Simulation summary

## Y6SiAs2Se3 (C2/m), neutral missing arsenic atom, supercell of 36 atoms
r²SCAN results
mean density of states in a window of roughly ±0.4 eV centred on EF: 0.313 states/eV per atom

## Ta2V (P4/mmm)
HSE06 results
mean density of states in a window of roughly ±0.4 eV centred on EF: 1.146 states/eV per atom

## tetragonal diiron boride (I4/mcm), oxygen at the boron position, doped with 25% oxygen
PBEsol+U+SOC results
mean density of states in a window of roughly ±0.4 eV centred on EF: 0.324 states/eV per atom
net spin magnetisation per cell: 22.74 μB
maximum local spin moment: 2.982 μB
maximum absolute local orbital moment: 0.231 μB

## Sr2Zn3Ga4Si (P-4m2), neutral missing gallium atom (site 3 of 3), supercell of 30 atoms
r2SCAN+rVV10 results
mean density of states in a window of roughly ±0.4 eV centred on EF: 0.295 states/eV per atom

## Au3Cu5 (Cmmm)
HSE06 results
mean density of states in a window of roughly ±0.4 eV centred on EF: 0.207 states/eV per atom

## BaSrCa2Cu (P2/m), lutetium at the barium position, substituted fraction x = 1/6
r²SCAN results
mean density of states in a window of roughly ±0.4 eV centred on EF: 0.972 states/eV per atom

## Mg3La4Ag (P4/mmm)
HISS results
mean density of states in a window of roughly ±0.4 eV centred on EF: 0.790 states/eV per atom

## TiAuIn2 (P4/mmm)
SOGGA results
mean density of states in a window of roughly ±0.4 eV centred on EF: 0.529 states/eV per atom

## Nb3Zn (Pm-3n), neutral missing niobium atom, supercell of 32 atoms
PBEsol results
mean density of states in a window of roughly ±0.4 eV centred on EF: 1.138 states/eV per atom

## Y4ScSe7 (Cm), neutral scandium on the yttrium site (site 3 of 4), supercell of 36 atoms
HSE06 results
mean density of states in a window of roughly ±0.4 eV centred on EF: 0.157 states/eV per atom

## Hf2SnSb3 (P-4m2), neutral Sn vacancy, 24-atom cell
r2SCAN-L results
mean density of states in a window of roughly ±0.4 eV centred on EF: 0.367 states/eV per atom

## MoPd7 (Fmmm)
HSE06 results
mean density of states in a window of roughly ±0.4 eV centred on EF: 0.616 states/eV per atom

## fluorite-type PtSn2, indium at the platinum position, substituted fraction x = 1/8
r²SCAN results
remark: doubtful
mean density of states in a window of roughly ±0.4 eV centred on EF: 0.438 states/eV per atom

## CaRh3O4 (Pm-3n), neutral calcium on the rhodium site, supercell of 32 atoms
revTPSS results
mean density of states in a window of roughly ±0.4 eV centred on EF: 0.765 states/eV per atom

## Ti3C2N (C2/m)
AM05 results
mean density of states in a window of roughly ±0.4 eV centred on EF: 0.264 states/eV per atom

## LuRhSn (P31m), Ag substituting for Rh (next to 6 Lu and 3 Sn), 1 in 9
HSE06 results
mean density of states in a window of roughly ±0.4 eV centred on EF: 0.339 states/eV per atom

## ordered Sn0.3Si0.7 (Imm2), neutral missing tin atom (site 2 of 3), supercell of 30 atoms
mTASK results
mean density of states in a window of roughly ±0.4 eV centred on EF: 0.070 states/eV per atom

## Ti2MoAl5 (P4/mmm), neutral Ti-on-Al antisite (next to 8 Al and 4 Mo), 32-atom cell
HSE06 results
mean density of states in a window of roughly ±0.4 eV centred on EF: 0.398 states/eV per atom

## La3Ag2Al7 (R-3m), neutral missing lanthanum atom (20-fold site), supercell of 48 atoms
HSE06 results
mean density of states in a window of roughly ±0.4 eV centred on EF: 0.363 states/eV per atom

## MoP (molybdenum phosphide) (P3m1), potassium at the molybdenum position, substituted fraction x = 1/18
r²SCAN results
mean density of states in a window of roughly ±0.4 eV centred on EF: 0.384 states/eV per atom

## C15 NbCo2 (Fd-3m), copper at the niobium position, substituted fraction x = 1/8
PBEsol results
mean density of states in a window of roughly ±0.4 eV centred on EF: 1.434 states/eV per atom
spin polarization near EF: -8.98 %
net spin magnetisation per cell: 4.12 μB
maximum local spin moment: 0.279 μB

## MnP-type molybdenum monoarsenide (Pnma)
HSEsol results
mean density of states in a window of roughly ±0.4 eV centred on EF: 0.403 states/eV per atom

## WMo3N2 (P-4m2), neutral Mo-on-W antisite, 24-atom cell
mBEEF results
mean density of states in a window of roughly ±0.4 eV centred on EF: 0.584 states/eV per atom

## TiTa2AlC2 (P63/mmc)
GAM results
mean density of states in a window of roughly ±0.4 eV centred on EF: 0.281 states/eV per atom